| Compound | Space group | Case | Method | DFT-LDA atomic volume [Å³ per atom] | Energy of formation ΔEf (DFT-LDA) [eV per atom] | Maximum local magnetic moment (LDA) [Bohr magnetons] |
|---|---|---|---|---|---|---|
| Fe5Ir3 | Cmmm | compare: elements | LDA | 11.35 | 0.010 | 0.70 |